First-principles data

Compound; Space group; Case; Functional; ⁶⁹Ga nuclear quadrupole coupling eQV_zz/h [MHz]; Asymmetry parameter η; net spin within the atom's Voronoi cell [electrons]; Local s-channel spin population (PAW-sphere projection) [electrons]; Spin-up minus spin-down p occupation in the atom's PAW sphere [electrons]; d contribution to the site's PAW-sphere spin magnetisation [electrons]
beta-Ga2O3; C2/m; Ti on Ga's site next to Zn on Ga's site, charge +1, spin 1/2, on the Ga site with 4 O at a mean 1.84 Å and the Ga site with 6 O at a mean 2.00 Å, about C1 symmetry, nucleus: Ga with 4 O at 1.83 to 1.87 Å, 3.29 Å from the atom with the most spin; DFT-HSE06; 19.4; 0.75; -0.002; -0.002; -0.003; 0.001
gallium nitride (GaN); -; Fe_Ga-Be_Ga complex, charge -1, spin 5/2, about C1 symmetry, nucleus: Ga with 4 N at 1.94 to 1.96 Å, 3.21 Å from the atom with the most spin, mean of 2 alike; DFT-HSE06; 2.50; 0.88; 0.008; 0.002; 0.004; 0.003